HSE06 hybrid DFT predicts that ordered Al₀.₅Ga₁.₅Ge₂O₇ [P1] (remark: doubtful: it includes the strain energy of another functional's geometry) has a formation energy referenced to the C2/c phases of Al₂Ge₂O₇ and Ga₂Ge₂O₇ of 1.212 meV per atom.

PBEsol0 gives AlGaGe₂O₇ [Cc] (remark: doubtful: it includes the strain energy of another functional's geometry) a formation energy referenced to the C2/c phases of Al₂Ge₂O₇ and Ga₂Ge₂O₇ of 1.045 meV per atom.